Computed values

According to r²SCAN, hexagonal Al1 La1 Ni1 [P-62m] has a mean atomic volume of 20.1 Å³/atom. At the a calculation of Eu²⁺'s light (r2SCAN+U ΔSCF and a learned potential's force constants) level, KBr [Pm-3m] shows an emission linewidth of Eu²⁺ at T = 300 K of 132 meV. According to r²SCAN, monoclinic Ge3 O8 Si1 [P21/c] has a mean atomic volume of 8.9 Å³/atom. At the r²SCAN level, the orthorhombic Ac1 Ga1 Si1(1 1 0) surface [Cmcm] shows an electron work function of 3.44 eV. Experimentally, MgF2 (P42/mnm) has a formation enthalpy of -263.5 kcal/mol (single crystal, 298 K). At the r²SCAN level, cubic MgF2 (magnesium fluoride) [Pa-3] shows a formation energy from the elements of -3.78 eV/atom. At the r²SCAN level, Be2P2O7 [Pmn21] shows a theoretical E_g (direct) of 7.28 eV. At the r²SCAN level, hexagonal In1 N3 Zr4 [P-6m2] (ISPIN = 1) shows a crystallographic density D_x of 7.31 g/cm3, an atomization energy per atom of 6.47 eV/atom and a Fermi-level density of states of 0.145 per eV per atom. According to HSE, monoclinic Cu2 O3 Zn2 [C2] has a theoretical E_g of 2.05 eV. According to RPBE, the (010) surface of SrPtAl2 [Cmcm] (remark: on (010), nearest to Al) has a RPBE energy barrier for dissociative chemisorption of N2(g) of 1.29 eV, a dissociation barrier of adsorbed N2 (RPBE) of 1.48 eV, a RPBE energy of the N2 dissociation transition state relative to the gas-phase molecule and clean surface of 1.29 eV and a final-state energy E_FS for N2 dissociation (adjacent fragments, RPBE) of 0.45 eV. At the GGA-PBEsol level, HfN on 2.4 nm HfO2 and 0.5 nm SiO2, oxygen plane with 2 N shows a separation work of 6.06 J/m². According to our DFT code (PBE), CoSi2 in the type-B orientation on silicon with a substrate doping of 3 × 10²⁰ cm⁻³ has an electron barrier Φ_e of 0.385 eV, a separation work of 2.79 J/m², a Fermi level depth in the slab's bands of 0.00 eV and a decimal logarithm of the specific contact resistivity ρ_c on the p-doped semiconductor of -8.98 Ω cm². At the VASP (PBEsol with hybrid band edges) level, a crystal of GaP with zinc doping of 10^17.2 per cm³, thermally annealed at 500 °C following 500 °C growth at anion share 0 under hydrogen at 10^−2 bar shows a log₁₀ of the free-hole density n_h in cm⁻³ of 17.12, an acceptor ionisation energy of 0.0451 eV, a log10 of the solubility limit in cm⁻³ of 16.87 and a supersaturation (μ − μ_sat) of 0.0931 eV.